{"compound": "tetragonal Mg6VFeO8", "space_group": "P4/mmm, no. 123", "system": "neutral vanadium on the Mg site (site 1 of 3), cell size N_atoms = 32", "method": "HSE06", "total spin magnetic moment of the cell [μB]": 17, "largest local magnetic moment (spin contribution) [μB]": 3.673}
{"compound": "tetragonal La2BiSbTe2", "space_group": "P-4m2, no. 115", "system": "neutral Bi on the Te site, cell size N_atoms = 24", "method": "r2SCAN", "remark": "doubtful: the moment doesn't fit the electron count, so bands are partly filled on this k-mesh", "total spin magnetic moment of the cell [μB]": 0.637, "largest local magnetic moment (spin contribution) [μB]": 0.274}
{"compound": "delafossite silver indium oxide", "space_group": "R-3m, no. 166", "system": "Ru substituting for Ag, substituted fraction x = 1/7", "method": "r2SCAN", "total spin magnetic moment of the cell [μB]": 3.074}
{"compound": "Zr3N4", "space_group": "R-3m", "system": "neutral Zr vacancy (6-fold site), 28-atom cell", "method": "DD-RSH-CAM", "remark": "doubtful", "total spin magnetic moment of the cell [μB]": 2}
{"compound": "SrMgC2O6", "space_group": "R-3", "system": "Ga substituting for C, 1 in 8", "method": "r2SCAN", "total spin magnetic moment of the cell [μB]": 1, "largest local magnetic moment (spin contribution) [μB]": 0.168}
{"compound": "monoclinic Sb2AsS2", "space_group": "C2/m, no. 12", "system": "Mo substituting for Sb (3-fold site), substituted fraction x = 1/12", "method": "LDA", "total spin magnetic moment of the cell [μB]": 2.979, "largest local magnetic moment (spin contribution) [μB]": 1.999}
{"compound": "tetragonal germanium(IV) sulfide (GeS2)", "space_group": "I-42d, no. 122", "system": "Fe substituting for Ge, substituted fraction x = 1/16", "method": "PBE0-1/3", "total spin magnetic moment of the cell [μB]": 4, "largest local magnetic moment (spin contribution) [μB]": 3.661}
{"compound": "rhombohedral Li4CaSb2", "space_group": "R-3m, no. 166", "system": "Mn substituting for Li (11-fold site), substituted fraction x = 1/28", "method": "r2SCAN", "remark": "doubtful: the moment doesn't fit the electron count, so bands are partly filled on this k-mesh", "total spin magnetic moment of the cell [μB]": 4.75, "largest local magnetic moment (spin contribution) [μB]": 4.380}
{"compound": "monoclinic Sn4Ge4S3Se5", "space_group": "Pm, no. 6", "system": "Sb substituting for Se (site 4 of 5), substituted fraction x = 1/10", "method": "DD-RSH-CAM", "remark": "doubtful", "total spin magnetic moment of the cell [μB]": 0.250, "largest local magnetic moment (spin contribution) [μB]": 0.047}
{"compound": "MgZnGa4O8", "space_group": "R3m", "system": "neutral Ga vacancy (6-fold site), 56-atom cell", "method": "TASK", "total spin magnetic moment of the cell [μB]": 2.999, "largest local magnetic moment (spin contribution) [μB]": 0.602}
{"compound": "hexagonal Sr5Bi3", "space_group": "P6_3/mcm, no. 193", "system": "Eu substituting for Sr (14-fold site), substituted fraction x = 1/20", "method": "HISS", "remark": "doubtful", "total spin magnetic moment of the cell [μB]": 7}
{"compound": "monoclinic Na2HOBr", "space_group": "P2_1/m, no. 11", "system": "neutral vacancy on the Br sublattice, cell size N_atoms = 30", "method": "r2SCAN", "total spin magnetic moment of the cell [μB]": 0.963, "largest local magnetic moment (spin contribution) [μB]": 0.018}
{"compound": "rhombohedral Al2B5N7", "space_group": "R3m, no. 160", "system": "C substituting for N (site 4 of 7), doped with 3.57% carbon", "method": "r2SCAN", "remark": "doubtful", "total spin magnetic moment of the cell [μB]": 0.197, "largest local magnetic moment (spin contribution) [μB]": 0.021}
{"compound": "rhombohedral Ca3RuO6", "space_group": "R-3, no. 148", "system": "neutral interstitial Cu atom, cell size N_atoms = 40", "method": "TM", "total spin magnetic moment of the cell [μB]": 9.003, "largest local magnetic moment (spin contribution) [μB]": 1.713}
{"compound": "monoclinic HfRuCo2B", "space_group": "P2/m, no. 10", "system": "Al substituting for B, substituted fraction x = 1/6", "method": "PBEsol", "total spin magnetic moment of the cell [μB]": 5.465, "largest local magnetic moment (spin contribution) [μB]": 0.532}
{"compound": "monoclinic zinc(II) selenide (ZnSe)", "space_group": "Cm, no. 8", "system": "Cu substituting for Zn (site 3 of 6), substituted fraction x = 1/18", "method": "PBEsol", "remark": "doubtful", "total spin magnetic moment of the cell [μB]": 0.332, "largest local magnetic moment (spin contribution) [μB]": 0.093}
{"compound": "delafossite LaCuO2", "system": "Fe substituting for Cu, substituted fraction x = 1/8", "method": "PBEsol", "total spin magnetic moment of the cell [μB]": 3, "largest local magnetic moment (spin contribution) [μB]": 2.502}
{"compound": "Rb2PdF3Cl", "space_group": "Amm2", "system": "neutral Cl vacancy, 28-atom cell", "method": "PBEsol", "total spin magnetic moment of the cell [μB]": 1, "largest local magnetic moment (spin contribution) [μB]": 0.580}
{"compound": "trigonal NaHgBiF6", "space_group": "P3, no. 143", "system": "neutral vacancy on the F sublattice (next to 1 Bi, 8 F, 2 Hg and 1 Na), cell size N_atoms = 27", "method": "WC", "total spin magnetic moment of the cell [μB]": 1, "largest local magnetic moment (spin contribution) [μB]": 0.485}
{"compound": "tetragonal ordered Ag2S0.5Se0.5", "space_group": "P4mm, no. 99", "system": "Pb substituting for Ag, substituted fraction x = 1/16", "method": "r2SCAN", "remark": "doubtful: the moment doesn't fit the electron count, so bands are partly filled on this k-mesh", "total spin magnetic moment of the cell [μB]": 0.778, "largest local magnetic moment (spin contribution) [μB]": 0.159}
{"compound": "MnZn2O3", "space_group": "Cc", "system": "neutral H interstitial, 36-atom cell", "method": "r2SCAN+rVV10", "remark": "doubtful", "total spin magnetic moment of the cell [μB]": 0.033, "largest local magnetic moment (spin contribution) [μB]": 4.104}
{"compound": "rhombohedral Rb5AgSb2", "space_group": "R-3m, no. 166", "system": "neutral vacancy on the Rb sublattice (next to 8 Rb and 6 Sb), cell size N_atoms = 32", "method": "PBEsol", "remark": "doubtful: the moment doesn't fit the electron count, so bands are partly filled on this k-mesh", "total spin magnetic moment of the cell [μB]": 0.890, "largest local magnetic moment (spin contribution) [μB]": 0.038}
{"compound": "monoclinic Ca5VO6", "space_group": "C2/m, no. 12", "system": "neutral vacancy on the Ca sublattice (site 2 of 3), cell size N_atoms = 36", "method": "SOGGA", "remark": "not the ground state", "total spin magnetic moment of the cell [μB]": 7.001, "largest local magnetic moment (spin contribution) [μB]": 2.430}
{"compound": "trigonal Ga3Se2S", "space_group": "P3m1, no. 156", "system": "Bi substituting for S (site 2 of 2), substituted fraction x = 1/6", "method": "r2SCAN+D3(BJ)", "remark": "doubtful", "total spin magnetic moment of the cell [μB]": 0.125, "largest local magnetic moment (spin contribution) [μB]": 0.026}